| Formula | Case | Method | Remark | A_iso(¹¹⁵In) [MHz] | Axial component of the ¹¹⁵In hyperfine tensor, (A∥ − a_iso)/2 [MHz] |
|---|---|---|---|---|---|
| bixbyite diindium trioxide | point defect Zn_In, charge +1, spin 1, on the In site with 6 O at a mean 2.19 Å, about C2 symmetry, nucleus: In with 6 O at 2.12 to 2.27 Å, 2.27 Å from the atom with the most spin, mean of 2 alike | hybrid DFT (HSE06) | a lower, rearranged state exists; the isotropic part lacks core polarization | -26.4 | -1.06 |